Calculated properties

| compound | case | method | remark | result |
|---|---|---|---|---|
| InGaZnO4 in the amorphous phase | Ga atom (with a share of the trapped electrons; neighbours O at 1.94, 1.94, 1.96 and 2.03 Å; nearest metal Ga at 2.49 Å; 2.66 Å from the defect) at an O vacancy holding one H (charge -1; as H on metal; the missing O was bonded to 2 Ga and 1 Zn; nearest metals Ga at 1.9 Å, Zn at 2.1 Å, Ga at 2.7 Å, Ga at 3.1 Å and Zn at 3.4 Å) | LAK on r²SCAN geometries | such values missed their lab check; a learned potential made the glass; it may ionize in a larger cell; metals trap two of the electrons, and in HSE06 such forms are almost never as stable as charge +1 | C_Q (e²qQ/h) of ⁷¹Ga -15.9 MHz; quadrupolar asymmetry 0.72 |
| non-crystalline In-Ga oxide of metal composition In:Ga = 1:1 | Ga atom (bonded to 4 O at 1.83 to 1.88 Å) (the lower in coupling of 2 such), sample 4, generated by quenching, no defect introduced | r²SCAN | such values missed their lab check; a learned potential made the glass | C_Q (e²qQ/h) of ⁷¹Ga -12.1 MHz; quadrupolar asymmetry 0.41 |
| amorphous In-Ga-Zn oxide (In:Ga:Zn = 1:2:1) | Ga atom (with a share of the trapped electrons; neighbours O at 1.88, 2.01 and 2.04 Å; nearest metal Ga at 2.52 Å; 1.55 Å from the defect) at an O vacancy (charge 0; the missing O was bonded to 3 Ga; nearest metals Ga at 1.5 Å, Ga at 1.7 Å, Ga at 2.6 Å, Ga at 3.4 Å and Zn at 3.4 Å) | r²SCAN | such values missed their lab check; a learned potential made the glass | C_Q (e²qQ/h) of ⁷¹Ga 24.4 MHz; quadrupolar asymmetry 0.73 |
| Ga2O3 in the amorphous phase | Ga atom (bonded to 4 O; 3.92 Å from the defect) at an O vacancy holding one H (charge +1; as H on metal; the missing O was bonded to 4 Ga; nearest metals Ga at 1.8 Å, Ga at 2.1 Å, Ga at 2.2 Å, Ga at 2.3 Å and Ga at 3.4 Å) | r²SCAN | such values missed their lab check; a learned potential made the glass | C_Q (e²qQ/h) of ⁷¹Ga 11.2 MHz; quadrupolar asymmetry 0.24 |
| amorphous indium gallium zinc oxide with an atomic ratio of In:Ga:Zn = 1:3:2 | Ga atom (neighbours O at 1.85, 1.86, 1.87 and 1.91 Å; nearest metal Zn at 2.88 Å; 2.62 Å from the defect) at an O vacancy (charge +2; the missing O was bonded to 3 Ga; nearest metals Ga at 2.3 Å, Ga at 2.6 Å, Ga at 2.8 Å, Ga at 2.8 Å and Zn at 2.9 Å) | HSE06 on r²SCAN geometries | such values missed their lab check; a learned potential made the glass | C_Q (e²qQ/h) of ⁷¹Ga 27.3 MHz; quadrupolar asymmetry 0.27 |
| amorphous indium gallium zinc oxide with an atomic ratio of In:Ga:Zn = 1:1:4 | Ga atom (bonded to 4 O; 3.81 Å from the defect) at an O vacancy (charge 0; the missing O was bonded to 1 In, 1 Ga and 2 Zn; nearest metals Ga at 1.6 Å, Zn at 1.7 Å, In at 2.4 Å, Zn at 2.6 Å and Zn at 3.3 Å) | LAK on r²SCAN geometries | such values missed their lab check; a learned potential made the glass | C_Q (e²qQ/h) of ⁷¹Ga 9.7 MHz |
| non-crystalline In-Ga oxide of metal composition In:Ga = 1:5 | Ga atom (bonded to 5 O at 1.84 to 2.28 Å), sample 2, generated by quenching, no defect introduced | HSE06 on r²SCAN geometries | such values missed their lab check; a learned potential made the glass | C_Q (e²qQ/h) of ⁷¹Ga 20.1 MHz |
| amorphous indium gallium zinc oxide with an atomic ratio of In:Ga:Zn = 10:1:1 | Ga atom (bonded to 4 O; 3.82 Å from the defect) at an O vacancy holding two H (charge 0; as two H on metals; the missing O was bonded to 2 In, 1 Ga and 1 Zn; nearest metals Ga at 2.2 Å, Zn at 2.2 Å, In at 2.2 Å, In at 2.3 Å and In at 3.6 Å) | LAK on r²SCAN geometries | such values missed their lab check; a learned potential made the glass; the sign means little, as η is near 1 | C_Q (e²qQ/h) of ⁷¹Ga 15.7 MHz |